KLi5F6 [C2/m, #12]
functional: TASK
remark: doubtful
direction-averaged hole mass mh (harmonic mean): 3.124 m₀